Simulation summary

[LAK on r²SCAN geometries] amorphous Ga-Zn oxide (Ga:Zn = 1:2), Zn atom (bonded to 4 O; 2.62 Å from the defect) at interstitial H (charge -1; as H on metal; nearest metals Zn at 1.7 Å, Zn at 1.7 Å, Zn at 2.6 Å, Ga at 2.6 Å and Zn at 3.4 Å) (remark: such values missed their lab check; a learned potential made the glass; usually not the lowest form at this charge): quadrupole coupling C_Q of ⁶⁷Zn = -33.2 MHz
[HSE06 on r²SCAN geometries] a-InGaZnO (In:Ga:Zn = 1:3:6), Zn atom (bonded to 4 O; 3.88 Å from the defect) at an O vacancy holding one H (charge -1; as H on metal; the missing O was bonded to 1 Ga and 3 Zn; nearest metals Zn at 1.4 Å, Zn at 1.4 Å, Zn at 1.6 Å, Zn at 3.4 Å and Zn at 3.4 Å) (remark: such values missed their lab check; a learned potential made the glass; metals trap two of the electrons, and in HSE06 such forms are almost never as stable as charge +1): quadrupole coupling C_Q of ⁶⁷Zn = 19.4 MHz
[LAK on r²SCAN geometries] low-density amorphous InGaZnO₄ (5.24 g/cm³), Zn atom (bonded to 3 O; 2.57 Å from the defect) at an O vacancy (charge 0; the missing O was bonded to 2 In and 2 Zn; nearest metals In at 2.1 Å, In at 2.1 Å, Zn at 2.5 Å, Zn at 2.6 Å and Ga at 3.7 Å) (remark: such values missed their lab check; a learned potential made the glass; includes a lasting rearrangement of the glass): quadrupole coupling C_Q of ⁶⁷Zn = 48.0 MHz
[HSE06 on r²SCAN geometries] amorphous In-Ga-Zn oxide (In:Ga:Zn = 1:1:4), Zn atom (bonded to 4 O; 2.53 Å from the defect) at interstitial H (charge -1; as a hydroxyl; nearest metals Zn at 2.5 Å, Zn at 2.5 Å, Zn at 2.5 Å, Zn at 2.6 Å and Zn at 3.1 Å) (remark: such values missed their lab check; a learned potential made the glass; metals trap two of the electrons, and in HSE06 such forms are almost never as stable as charge +1): quadrupole coupling C_Q of ⁶⁷Zn = 18.7 MHz
[DFT (r2SCAN)] amorphous Ga-Zn oxide (Ga:Zn = 1:5), Zn atom (bonded to 4 O; 3.90 Å from the defect) at an O vacancy (charge +2; the missing O was bonded to 4 Zn; nearest metals Zn at 2.4 Å, Zn at 2.5 Å, Zn at 2.5 Å, Zn at 2.7 Å and Zn at 3.6 Å) (remark: such values missed their lab check; a learned potential made the glass; the sign means little, as η is near 1): quadrupole coupling C_Q of ⁶⁷Zn = 37.9 MHz, field-gradient asymmetry η = 0.92
[r²SCAN with semicore states] a-InGaZnO (In:Ga:Zn = 2:1:1), Zn atom (bonded to 4 O at 1.94 to 2.09 Å), pristine, quenched model 5 (remark: such values missed their lab check; a learned potential made the glass): quadrupole coupling C_Q of ⁶⁷Zn = 21.5 MHz
[HSE06 on r²SCAN geometries] a-InGaZnO (In:Ga:Zn = 2:1:3), Zn atom (bonded to 4 O at 1.92 to 2.13 Å) (the lower in coupling of 2 such), pristine, quenched model 2 (remark: such values missed their lab check; a learned potential made the glass; the sign means little, as η is near 1): quadrupole coupling C_Q of ⁶⁷Zn = -26.5 MHz
[DFT (r2SCAN)] a-InGaZnO (In:Ga:Zn = 1:3:2), Zn atom (bonded to 4 O; 3.19 Å from the defect) at an O vacancy holding one H (charge -1; as H on metal; the missing O was bonded to 1 In, 1 Ga and 1 Zn; nearest metals Zn at 1.8 Å, In at 2.3 Å, Ga at 2.8 Å, Zn at 3.2 Å and Ga at 3.5 Å) (remark: such values missed their lab check; a learned potential made the glass; metals trap two of the electrons, and in HSE06 such forms are almost never as stable as charge +1; includes a lasting rearrangement of the glass): quadrupole coupling C_Q of ⁶⁷Zn = 17.0 MHz, field-gradient asymmetry η = 0.72
[LAK on r²SCAN geometries] amorphous In-Zn-O with In:Zn = 1:1, Zn atom (bonded to 4 O; 3.79 Å from the defect) at an O vacancy (charge 0; the missing O was bonded to 2 In and 1 Zn; nearest metals In at 1.7 Å, Zn at 2.0 Å, In at 2.2 Å, In at 3.1 Å and Zn at 3.8 Å) (remark: such values missed their lab check; a learned potential made the glass): quadrupole coupling C_Q of ⁶⁷Zn = 20.1 MHz
[HSE06 on r²SCAN geometries] amorphous In-Zn-O with In:Zn = 1:3, Zn atom (bonded to 5 O at 1.96 to 2.39 Å), pristine, quenched model 2 (remark: such values missed their lab check; a learned potential made the glass): quadrupole coupling C_Q of ⁶⁷Zn = 21.2 MHz
[HSE06 on r²SCAN geometries] amorphous In-Zn-O with In:Zn = 2:1, Zn atom (bonded to 4 O; 2.76 Å from the defect) (the higher in coupling of 2 such) at an O vacancy holding two H (charge +2; as one H on metal and a hydroxyl; the missing O was bonded to 2 In and 2 Zn; nearest metals In at 2.0 Å, Zn at 2.1 Å, In at 2.7 Å, Zn at 3.3 Å and Zn at 3.4 Å) (remark: such values missed their lab check; a learned potential made the glass): quadrupole coupling C_Q of ⁶⁷Zn = 21.8 MHz
[LAK on r²SCAN geometries] a-InGaZnO (In:Ga:Zn = 3:1:2), Zn atom (bonded to 4 O; to 5 O without the defect; 3.70 Å from the defect) at an O vacancy holding one H (charge -1; as H on metal; the missing O was bonded to 3 In and 1 Zn; nearest metals In at 1.7 Å, In at 2.1 Å, In at 2.5 Å, In at 2.7 Å and Zn at 3.7 Å) (remark: such values missed their lab check; a learned potential made the glass; it may ionize in a larger cell; metals trap two of the electrons, and in HSE06 such forms are almost never as stable as charge +1): quadrupole coupling C_Q of ⁶⁷Zn = -16.3 MHz